| formula | case | method | Sn–C bond length [Å] |
|---|---|---|---|
| gaseous tetraethyltin (SnEt4) | Sn atom (bonded to 4 C), molecule in vacuo | r2SCAN+rVV10 | 2.17 |